Bi4Cd3MgK2 in P-4m2
functional: r²SCAN
formation enthalpy: -0.31 eV atom⁻¹